Compound, Symmetry, Theory, "Computed smallest direct band-gap energy Eg,dir [eV]"
Ti2N2ICl, P2/c, r2SCAN+rVV10, 0.89
magnesium manganese aluminum hydride (MgMnAlH₆), F4̄3m, r2SCAN, 2.43